Co3Si (Pm-3m) by BLYP → average DOS within approximately ±0.4 eV of the Fermi level 1.609 states/eV per atom, DOS spin polarization near EF -27.59 %, largest local spin magnetic moment μ_spin 0.381 μ_B
NbAlW10 (P-1) by DFT-HSE06 → average DOS within approximately ±0.4 eV of the Fermi level 0.416 states/eV per atom
Al6TeSe5 (C2/m) by DFT-PBEsol → average DOS within approximately ±0.4 eV of the Fermi level 0.399 states/eV per atom, ω_max(Γ) of the simulation cell 302.7 cm-1, E_mix (ref. AlTe and AlSe, both Fm-3m) 9.675 meV/atom
W5MoN6 (P-6m2) by DFT-PBEsol → average DOS within approximately ±0.4 eV of the Fermi level 0.517 states/eV per atom, arithmetic mean of the Voigt and Reuss shear moduli 176.5 GPa, Young's modulus (Voigt–Reuss–Hill average) 461.1 GPa, C11 675.7 GPa, C12 202.2 GPa, C13 272.4 GPa
AlAu2Cu9 (P-3m1) by WC → average DOS within approximately ±0.4 eV of the Fermi level 0.308 states/eV per atom
ordered SnS1.25Te0.75 (P3m1) by rVV10 → average DOS within approximately ±0.4 eV of the Fermi level 0.383 states/eV per atom, arithmetic mean of the Voigt and Reuss shear moduli 11.04 GPa, Young's modulus (Voigt–Reuss–Hill average) 29.79 GPa, C11 71.88 GPa, C12 37.43 GPa, C13 19.67 GPa
TaAlB (Cmcm) by DFT-HSE06 → average DOS within approximately ±0.4 eV of the Fermi level 0.260 states/eV per atom
Y2Ag3Pt3P2 (Fmm2) by AM05 → average DOS within approximately ±0.4 eV of the Fermi level 0.406 states/eV per atom
Mg4Co3PtSb4 (P-43m) by DFT-HSE06 → average DOS within approximately ±0.4 eV of the Fermi level 0.525 states/eV per atom, ω_max(Γ) of the simulation cell 297.8 cm-1, E_mix (ref. MgCoSb and MgPtSb, both F-43m) 1.077 meV/atom
Y2PS (C2/m) by DFT (LDA) → average DOS within approximately ±0.4 eV of the Fermi level 0.338 states/eV per atom
SiGe4C (Cm) by DFT-PBEsol → average DOS within approximately ±0.4 eV of the Fermi level 0.078 states/eV per atom, arithmetic mean of the Voigt and Reuss shear moduli 65.69 GPa, Young's modulus (Voigt–Reuss–Hill average) 159.9 GPa, ω_max(Γ) of the simulation cell 639.3 cm-1, E_mix (ref. Si5C and Ge5C, both Imm2) 36.50 meV/atom, VRH Poisson's ratio 0.217
MgRuO4 (Pnc2), biaxial ε∥ = +0.8%, (001) plane by DFT-r2SCAN → average DOS within approximately ±0.4 eV of the Fermi level 0.622 states/eV per atom, strain energy Es 0.858 meV/atom, direction-averaged in-plane stress σip (positive for tension) 1.586 GPa
TiW3 (C2/m) by DFT-r2SCAN → average DOS within approximately ±0.4 eV of the Fermi level 0.702 states/eV per atom
NbPt3S6Se2 (P3m1) by HSE06+D3(BJ) → average DOS within approximately ±0.4 eV of the Fermi level 0.170 states/eV per atom
ordered GeS1.5Te0.5 (Pmn2_1) by OFR2 → average DOS within approximately ±0.4 eV of the Fermi level 0.233 states/eV per atom
Y2Ru4Ge2AsP (Amm2) by vdW-DF → average DOS within approximately ±0.4 eV of the Fermi level 0.436 states/eV per atom
MgMn4Sn (F-43m) by r²SCAN+rVV10 → average DOS within approximately ±0.4 eV of the Fermi level 1.242 states/eV per atom
MoSi5Sn6 (P3m1) by r²SCAN+D3(BJ) → average DOS within approximately ±0.4 eV of the Fermi level 0.139 states/eV per atom, DOS spin polarization near EF 34.45 %, largest local spin magnetic moment μ_spin 2.042 μ_B
TaNbN2 (Amm2) by DFT (LDA) → average DOS within approximately ±0.4 eV of the Fermi level 0.202 states/eV per atom
PtNiCuRu (Pmmm) by HSEsol → average DOS within approximately ±0.4 eV of the Fermi level 0.931 states/eV per atom, ω_max(Γ) of the simulation cell 297.3 cm-1
TiV3C4 (Pmm2) by r²SCAN+rVV10 → average DOS within approximately ±0.4 eV of the Fermi level 0.544 states/eV per atom
Ga2SbSe4 (I4/m) by MVS → average DOS within approximately ±0.4 eV of the Fermi level 0.382 states/eV per atom
TiNiPd2 (P4/mmm) by DFT-HSE06 → average DOS within approximately ±0.4 eV of the Fermi level 0.512 states/eV per atom, ω_max(Γ) of the simulation cell 262.6 cm-1, E_mix (ref. TiNi3 and TiPd3, both Pm-3m) 35.95 meV/atom
NiPd3Zn4As4 (P-43m) by DFT-r2SCAN → average DOS within approximately ±0.4 eV of the Fermi level 0.310 states/eV per atom, ω_max(Γ) of the simulation cell 231.3 cm-1
TiSe2 (Pbcn), biaxial ε∥ = -2.4%, (001) plane by DFT-PBEsol (remark: doubtful) → average DOS within approximately ±0.4 eV of the Fermi level 0.382 states/eV per atom
CeMnGe (P4/nmm) by HSEsol → average DOS within approximately ±0.4 eV of the Fermi level 0.731 states/eV per atom
Sc3Te2S2 (C2/m) by DFT-r2SCAN → average DOS within approximately ±0.4 eV of the Fermi level 0.326 states/eV per atom, arithmetic mean of the Voigt and Reuss shear moduli 37.32 GPa, Young's modulus (Voigt–Reuss–Hill average) 92.84 GPa, VRH Poisson's ratio 0.244, isotropic aggregate VP 4.937 km s⁻¹, aggregate shear-wave velocity VS 2.873 km s⁻¹
HgBe2S2Te (P3m1) by DFT-PBEsol → average DOS within approximately ±0.4 eV of the Fermi level 0.256 states/eV per atom
LaRh2In3 (P6/mmm) by r²SCAN+SOC → average DOS within approximately ±0.4 eV of the Fermi level 0.695 states/eV per atom
Sc3Ru2Au (P4/mmm) by SCAN+rVV10 → average DOS within approximately ±0.4 eV of the Fermi level 0.386 states/eV per atom
CoTeO (P4/nmm) by DFT-HSE06 → average DOS within approximately ±0.4 eV of the Fermi level 0.185 states/eV per atom, DOS spin polarization near EF 25.03 %, largest local spin magnetic moment μ_spin 2.632 μ_B
GePb10C (P3m1) by rVV10 → average DOS within approximately ±0.4 eV of the Fermi level 0.442 states/eV per atom